Calculated properties

Crystal  Symmetry  Case  Functional  Result  measured
Pb2OI2  Ibam, no. 72  -  r2SCAN+rVV10  share of O p in the valence edge 13 %  -
tavorite-type Fe(SO4)F  C2/c, no. 15  -  a test of r2SCAN's magnetic order (no splitting calculated)  mean altermagnetic splitting in HSE06 0.000 eV  -
thorium osmium iridium boride (Th3Os3Ir4B2)  R3m, no. 160  -  r²SCAN  net moment 0.1 μB per atom  -
Mn2SeS  Pmmn, no. 59  -  r2SCAN+rVV10  volume 18 Å³ per atom  -
sodium manganese fluoride (Na2MnF5)  P4/m, no. 83  -  r2SCAN+U  volume 15 Å³ per atom  -
Ag3BS3  R3  -  r2SCANh  energy of formation -0.2 eV per atom  -
Sr2CrRuO5  I4mm  -  r²SCAN  density 5.74 g/cm³; energy above competing phases 214 meV/atom; cohesive energy 5.30 eV/atom; states at Fermi level 0.07 per eV per atom  -
thallium beryllium fluoride (TlBeF3)  P21/m, no. 11  -  r2SCAN+rVV10  energy of formation -2.9 eV per atom  -
lithium strontium tin sulfide (Li2SrSnS4)  I-42m, no. 121  gap: HSE06, wavelength: 589, thickness: 500  an independent-particle absorption spectrum with spin-orbit coupling (PBE, with HSE06's shift)  calculated height of the onset of absorption above the band gap with spin-orbit coupling 0.37 eV; spread of the onset of absorption between polarisations with spin-orbit coupling 0.06 eV; absorption coefficient at 589 nm with spin-orbit coupling 0.00 per μm; limiting solar efficiency of a film 500 nm thick with spin-orbit coupling 0.0 %; refractive index at 589 nm with spin-orbit coupling 2.35; birefringence at 589 nm with spin-orbit coupling 0.055  -
Ba-Hg-Pb compound BaHgPb  P3m1, no. 156  -  r²SCAN  shear modulus 17 GPa; Young's modulus 44 GPa  -
α-GeTe  -  -  optB88-vdW  density 5.85 g/cm³  density 6.2 g/cm³ (rhombohedral, low-temperature, experimental density)
Li3Cu2Ga5Se10  C222  -  HSE06  calculated band gap 2.2 eV  -
Co-Ni compound Co6Ni  R-3, no. 148  -  r²SCAN  largest atomic moment 1.95 μB; magnetisation 1.81 T; size of the spin polarisation at Fermi level 71 %; lead of parallel spins over the best other order 213 meV per magnetic atom  -
tetragonal CsAuCl3 perovskite  I4/mmm  -  r²SCAN  electronic permittivity by r2SCAN 9.63  -
titanium tin sulfide (TiSnS3)  P21/m, no. 11  -  r2SCAN+rVV10  density 3.84 g/cm³; cohesive energy 4.59 eV/atom  -
Mg-Cu-Be compound MgCuBe  Cmcm, no. 63  -  r²SCAN  bulk modulus 98 GPa  -
Ag2Zn2TeO6  C2/m, no. 12  -  r2SCANh  calculated least direct gap 2.09 eV; calculated band gap with spin-orbit coupling 1.95 eV; density 6.23 g/cm³; energy above competing phases 27 meV/atom  -
LiTiOF3  P1, no. 1  -  r²SCAN  calculated band gap 3.8 eV  -
titanium vanadium carbide (TiV2C3)  P63/mmc, no. 194  -  r²SCAN  volume 9 Å³ per atom  -
Ni-Pt-Hg compound NiPtHg4  P4/mmm, no. 123  -  r²SCAN  volume 21 Å³ per atom  -
lead magnesium fluoride (PbMgF6)  R-3, no. 148  -  r2SCAN+rVV10  density 5.47 g/cm³; energy above competing phases -23 meV/atom; cohesive energy 4.07 eV/atom  -
Ba2ZnI4F2  P-4m2, no. 115  -  r²SCAN  density 4.83 g/cm³; energy above competing phases 26 meV/atom; cohesive energy 3.71 eV/atom  -
CaEr6Rh2Po2  Imm2, no. 44  -  r²SCAN  energy of formation -0.9 eV per atom  -
Na2Mn2Si2O7  C2, no. 5  -  PBEsol  energy of formation -2.1 eV per atom  -